| Formula | Space group | Theory | Result |
|---|---|---|---|
| CaRh6Si4 | P-6m2 | r2SCAN meta-GGA | plasma frequency 3.31 eV; rms Fermi velocity 4.37 ×10⁵ m/s; resistivity times mean free path 20.9 ×10⁻¹⁶ Ω m²; lowest plasma frequency 3.24 eV; highest plasma frequency 3.45 eV; resistivity times mean free path along best axis 19.8 ×10⁻¹⁶ Ω m² |
| barium gold arsenide Ba₆Au₅As | Immm | r2SCAN meta-GGA | plasma frequency 2.68 eV; rms Fermi velocity 3.60 ×10⁵ m/s; resistivity times mean free path 27.0 ×10⁻¹⁶ Ω m²; lowest plasma frequency 2.52 eV; highest plasma frequency 2.98 eV; resistivity times mean free path along best axis 21.7 ×10⁻¹⁶ Ω m² |
| YScRhPd | F-43m | r2SCAN meta-GGA | plasma frequency 5.75 eV; rms Fermi velocity 6.63 ×10⁵ m/s; resistivity times mean free path 10.2 ×10⁻¹⁶ Ω m² |
| Ca-Ir-Au compound Ca₆Ir₂Au | Immm | r2SCAN meta-GGA | plasma frequency 2.16 eV; rms Fermi velocity 3.53 ×10⁵ m/s; resistivity times mean free path 39.5 ×10⁻¹⁶ Ω m²; lowest plasma frequency 2.09 eV; highest plasma frequency 2.23 eV; resistivity times mean free path along best axis 38.4 ×10⁻¹⁶ Ω m² |
| Pt5Zn2Ge | Pbam | r2SCAN meta-GGA | plasma frequency 3.11 eV; rms Fermi velocity 5.98 ×10⁵ m/s; resistivity times mean free path 31.7 ×10⁻¹⁶ Ω m²; lowest plasma frequency 2.70 eV; highest plasma frequency 3.69 eV; resistivity times mean free path along best axis 24.2 ×10⁻¹⁶ Ω m² |
| Y-V-Co compound YV₂Co₂ | I4/mmm | r2SCAN meta-GGA | plasma frequency 4.36 eV; rms Fermi velocity 3.91 ×10⁵ m/s; resistivity times mean free path 10.5 ×10⁻¹⁶ Ω m²; lowest plasma frequency 4.01 eV; highest plasma frequency 4.52 eV; resistivity times mean free path along best axis 9.56 ×10⁻¹⁶ Ω m² |
| Ca-Y-Ni compound CaY₂Ni₉ | R-3m | r2SCAN meta-GGA | plasma frequency 2.91 eV; rms Fermi velocity 2.58 ×10⁵ m/s; resistivity times mean free path 16.3 ×10⁻¹⁶ Ω m²; lowest plasma frequency 2.34 eV; highest plasma frequency 3.16 eV; resistivity times mean free path along best axis 14.5 ×10⁻¹⁶ Ω m² |
| Mg-Pt-Ga compound Mg₂Pt₄Ga₃ | Cmce | r2SCAN meta-GGA | plasma frequency 4.13 eV; rms Fermi velocity 5.95 ×10⁵ m/s; resistivity times mean free path 18.5 ×10⁻¹⁶ Ω m²; lowest plasma frequency 3.55 eV; highest plasma frequency 4.84 eV; resistivity times mean free path along best axis 13.7 ×10⁻¹⁶ Ω m² |
| Fe-Ir-Ga compound Fe₃Ir₃Ga₂ | Pmmm | r2SCAN meta-GGA | plasma frequency 2.97 eV; rms Fermi velocity 3.40 ×10⁵ m/s; resistivity times mean free path 20.7 ×10⁻¹⁶ Ω m²; lowest plasma frequency 2.25 eV; highest plasma frequency 3.69 eV; resistivity times mean free path along best axis 15.0 ×10⁻¹⁶ Ω m² |
| yttrium silver sulfide Y₆Ag₂S | P2₁/c | r2SCAN meta-GGA | plasma frequency 1.30 eV; rms Fermi velocity 1.46 ×10⁵ m/s; resistivity times mean free path 46.6 ×10⁻¹⁶ Ω m²; lowest plasma frequency 1.17 eV; highest plasma frequency 1.37 eV; resistivity times mean free path along best axis 42.3 ×10⁻¹⁶ Ω m² |
| sodium rhodium phosphide Na₂RhP₂ | P4/mbm | r2SCAN meta-GGA | plasma frequency 3.55 eV; rms Fermi velocity 6.04 ×10⁵ m/s; resistivity times mean free path 24.0 ×10⁻¹⁶ Ω m²; lowest plasma frequency 2.32 eV; highest plasma frequency 4.03 eV; resistivity times mean free path along best axis 19.0 ×10⁻¹⁶ Ω m² |
| Sc6AuP2Se3 | C2/m | r2SCAN meta-GGA | plasma frequency 2.53 eV; rms Fermi velocity 3.09 ×10⁵ m/s; resistivity times mean free path 25.8 ×10⁻¹⁶ Ω m²; lowest plasma frequency 2.00 eV; highest plasma frequency 2.93 eV; resistivity times mean free path along best axis 20.6 ×10⁻¹⁶ Ω m² |